First-principles data

[r2SCAN+rVV10] Ba2SbI (Fm-3m): E_form = -1.59 eV per atom
[r2SCAN+U] Ba4Ni3O9 (Imm2): E_form = -2.01 eV per atom